DFT results

bare Ru(0001), reaction C6H6N* + H2 → aniline + H* at a full inhibitor layer of aniline (bound by aniline → C6H6N* + ½ H2; 1.9 per nm²), 1.57 nm² cell, gas at 10 Pa by transition-state theory on r2SCAN+rVV10 (remark: this method missed its lab check on layers' densities and losses) => activation energy of the reaction from the adsorbed state, from the local Arrhenius slope at 250 °C 0.34 eV, log10 of the attempt frequency for reaction from the adsorbed state in s⁻¹ at 250 °C 12.5, log10 of the rate constant from the adsorbed state in s⁻¹ at 250 °C 9.3, log10 of the reverse rate constant in s⁻¹ at 250 °C 6.4, Arrhenius activation energy of the gaseous product's desorption step, 250 °C 2.80 eV, log10(ν_des / s⁻¹) of the gaseous product at 250 °C 19.0
dissociative ionization of gaseous IrF(NH2) to IrF⁺ + NH2 + 2e⁻ by electron impact by r2SCAN-D4//ωB97X-D3(BJ) (remark: not checked against measurements; a ground state's spin is unsure) => 0 K thermochemical limit for the reaction 13.29 eV
dissociation of adsorbed Ta(HI)NI to adsorbed TaNI and HI on N-terminated ε-TaN(10-11) by r2SCAN+rVV10//rev-vdW-DF2 (remark: the same calculation in rev-vdW-DF2 missed its lab check) => E_a from the adsorbed reactant 0.50 eV
gaseous HfCl4(OMe2), name: tetrachloro(dimethyl ether)hafnium by binary-encounter-Bethe (BEB) theory on Hartree-Fock orbitals with an ωB97M-V threshold (remark: not checked against measurements; Hartree-Fock's electronic state may differ from DFT's) => total electron-impact ionization cross section Q_ion(12 eV) 0.258 Å², total electron-impact ionization cross section Q_ion(15 eV) 2.26 Å², total electron-impact ionization cross section Q_ion(20 eV) 7.45 Å², total electron-impact ionization cross section Q_ion(30 eV) 14.7 Å², total electron-impact ionization cross section Q_ion(50 eV) 20.9 Å², total electron-impact ionization cross section Q_ion(70 eV) 22.3 Å²
Si3Ge:Sn (P-4m2, [Sn] = 1.9×10²⁰ cm⁻³, 1.56% of Ge sites), ordered alloy supercell, periodic charge-neutral doping, pristine r2SCAN lattice constants, SOC not included by LAK on r2SCAN geometries (remark: not checked against measurements) => doping-induced valence band edge shift (aligned at the host cores) 0.008 eV, Bloch character retained by the valence band edge 99 %, proportion of the VBM wavefunction residing on Sn 1.1 %, shift of the conduction band minimum on doping, referenced to the host atomic cores -0.001 eV, remaining spectral weight at the bottom of the conduction band 100 %, fraction of the conduction band edge state on tin 0.7 %
titanium disilicide [No. 70], Ni diffusing by the vacancy mechanism, replacing titanium, with a titanium-site vacancy as its partner, axes labelled in order of increasing length a, b, c by PBEsol on r2SCAN geometries (remark: not checked against measurements) => E_b(solute–vacancy), with E_b > 0 for attraction 0.46 eV
amorphous Ga-Zn oxide (Ga:Zn = 1:1), Zn atom (bonded to 4 O; 3.03 Å from the defect) at an O vacancy holding one H (charge -1; as H on metal; the missing O was bonded to 1 Ga and 3 Zn; nearest metals Ga at 1.5 Å, Zn at 1.7 Å, Zn at 1.8 Å, Zn at 2.0 Å and Ga at 3.3 Å) by DFT-r2SCAN (remark: such values missed their lab check; a learned potential made the glass; metals trap two of the electrons, and in HSE06 such forms are almost never as stable as charge +1; the sign means little, as η is near 1) => QCC C_Q for Zn-67 -22.9 MHz, quadrupole asymmetry parameter η 0.94
the gas-phase reaction HfCpCl3 + B(OH)(OSiH3)2 → Hf(OB(OSiH3)2)CpCl2 + HCl, second reactant: a molecular model of boron's hydroxyl; surface modeled: silica by transition-state theory with Eckart tunneling on r2SCAN-D4//ωB97X-D3(BJ) (remark: not checked against measurements) => decadic logarithm of the reaction rate constant in cm³ per molecule per second at 100 °C in the high-pressure limit -18.9, decadic logarithm of the reaction rate constant in cm³ per molecule per second at 200 °C in the high-pressure limit -18.4, decadic logarithm of the reaction rate constant in cm³ per molecule per second at 300 °C in the high-pressure limit -18.0, decadic logarithm of the reaction rate constant in cm³ per molecule per second at 400 °C in the high-pressure limit -17.8